r2SCAN+rVV10 predicts that polar orthorhombic HfO2 (space group 29) with cation-site Al at 12.5% and compensating O vacancies on 3.12% of the O sublattice (clamped to the polar phase's (001) plane at +2% biaxial strain, in its own lowest orientation, one quasi-random Hf28Al4O62 cell) (remark: the best-oriented polar phase is strongly distorted) has an Al effective coordination number of 5.0, a mean bond length around Al of 1.885 Å, a Hf effective coordination number of 6.1, a mean bond length around Hf of 2.109 Å, an O effective coordination number of 3.0 and a mean bond length around O of 2.075 Å.
r2SCAN+rVV10 gives layered hexagonal (held flat) AlN with Mg on 12.5% of the cation sites and Hf on 12.5% of the cation sites, with the dopants confined to every second basal plane (stress-free, Al36Mg6Hf6N48 cell) an Al effective coordination number of 4.5, a mean bond length around Al of 1.970 Å, a Mg effective coordination number of 4.7, a mean bond length around Mg of 2.051 Å, a Hf effective coordination number of 4.9 and a mean bond length around Hf of 2.063 Å.
r2SCAN+rVV10 predicts that wurtzite Al0.67Sc0.33N with Mg on 2.08% of the cation sites and Si on 2.08% of the cation sites (stress-free, one quasi-random Al30Sc16SiMgN48 cell) has an Al effective coordination number of 4.0, a mean bond length around Al of 1.906 Å, a Sc effective coordination number of 4.0, a mean bond length around Sc of 2.072 Å, a Mg effective coordination number of 4.0 and a mean bond length around Mg of 2.058 Å.
r2SCAN+rVV10 predicts that wurtzite Al0.67Sc0.33N alloyed with Hf at 8.33% of the metal sites and C at 8.33% of the non-metal sites (stress-free, one quasi-random Al28Sc16Hf4C4N44 cell) has an Al effective coordination number of 4.0, a mean bond length around Al of 1.923 Å, a Sc effective coordination number of 4.1, a mean bond length around Sc of 2.100 Å, a Hf effective coordination number of 4.2 and a mean bond length around Hf of 2.079 Å.
r2SCAN+rVV10 predicts that AlN, layered hexagonal, buckling suppressed by constraint, cation-site dopants Sr (4.17%) and Hf (4.17%) (stress-free, one quasi-random Al44Sr2Hf2N48 cell) has an Al effective coordination number of 4.5, a mean bond length around Al of 1.953 Å, a Sr effective coordination number of 5.0, a mean bond length around Sr of 2.304 Å, a Hf effective coordination number of 4.8 and a mean bond length around Hf of 2.089 Å.
r2SCAN+rVV10 predicts that a monoclinic (P21/c) ZrO2 supercell with 12.5 Al atoms per 100 cation sites and 3.12 compensating vacancies per 100 O sites, with the dopants filling consecutive cation planes stacked along [001] of the polar phase (stress-free, Zr28Al4O62 cell) (remark: the monoclinic phase is strongly distorted) has an Al effective coordination number of 4.8, a mean bond length around Al of 1.868 Å, a Zr effective coordination number of 6.4, a mean bond length around Zr of 2.125 Å, an O effective coordination number of 3.1 and a mean bond length around O of 2.084 Å.
r2SCAN+rVV10 gives non-polar orthorhombic (Pbcn) Hf0.5Zr0.5O2 with Al on 6.25% of the cation sites and H on 3.12% of the anion sites (stress-free, one quasi-random Hf15Zr15Al2O62H2 cell) an Al effective coordination number of 5.2, a mean bond length around Al of 1.899 Å, a Hf effective coordination number of 5.8, a mean bond length around Hf of 2.076 Å, a Zr effective coordination number of 5.7 and a mean bond length around Zr of 2.094 Å.
r2SCAN+rVV10 predicts that layered hexagonal (held flat) AlN with Ga on 8.33% of the cation sites and La on 8.33% of the cation sites (stress-free, one quasi-random Al40Ga4La4N48 cell) has an Al effective coordination number of 4.2, a mean bond length around Al of 1.943 Å, a Ga effective coordination number of 4.5, a mean bond length around Ga of 2.015 Å, a La effective coordination number of 4.7 and a mean bond length around La of 2.313 Å.
r2SCAN+rVV10 predicts that AlN, layered hexagonal, buckling suppressed by constraint, cation-site dopants Be (16.7%) and Sn (16.7%) (stress-free, one quasi-random Al32Be8Sn8N48 cell) has an Al effective coordination number of 4.0, a mean bond length around Al of 1.919 Å, a Be effective coordination number of 3.1, a mean bond length around Be of 1.787 Å, a Sn effective coordination number of 4.5 and a mean bond length around Sn of 2.065 Å.
r2SCAN+rVV10 predicts that zinc blende AlN co-doped with 8.33% Sr and 8.33% Sn on the cation sites (stress-free, one quasi-random Al40Sr4Sn4N48 cell) has an Al effective coordination number of 3.9, a mean bond length around Al of 1.905 Å, a Sn effective coordination number of 4.0, a mean bond length around Sn of 2.062 Å, a Sr effective coordination number of 4.0 and a mean bond length around Sr of 2.371 Å.
r2SCAN+rVV10 gives (Mg, Ge)-codoped AlN in the rocksalt structure (4.17% and 4.17% of cation sites, respectively) (stress-free, one quasi-random Al44Mg2Ge2N48 cell) an Al effective coordination number of 6.0, a mean bond length around Al of 2.021 Å, a Ge effective coordination number of 6.0, a mean bond length around Ge of 2.006 Å, a Mg effective coordination number of 6.0 and a mean bond length around Mg of 2.106 Å.
r2SCAN+rVV10 gives sphalerite-type Al0.75Sc0.25N with 8.33% Ti occupancy of the cation sites and 8.33% C occupancy of the anion sites (stress-free, one quasi-random Al32Sc12Ti4C4N44 cell) an Al effective coordination number of 4.0, a mean bond length around Al of 1.918 Å, a Sc effective coordination number of 4.0, a mean bond length around Sc of 2.075 Å, a Ti effective coordination number of 4.0 and a mean bond length around Ti of 1.953 Å.